Computed values

TaW2 (Fmmm), (001) surface, 6.8 Å film by DFT (PBEsol) -> density of states within about 0.2 eV of the Fermi level 0.888 states/eV per atom
Pt₄S₄Se₃Te (P1), neutral Se_Pt (next to 4 S and 2 Se), 24-atom cell, from the pure elements by SevenNet-l3i5 (machine-learned potential) (remark: doubtful: it includes the strain energy of another functional's geometry) -> formation energy 1.71 eV